First-principles data

formula, symmetry, functional, result
TiMn2Ga5, I4/mmm, r²SCAN, log moment slope with log volume 1.46; hydrostatic bulk modulus 98.2 GPa
Ba3YZn4, P4/mmm, r²SCAN, interband ε2 (3 eV) 4.6; interband ε2 (5 eV) 3.4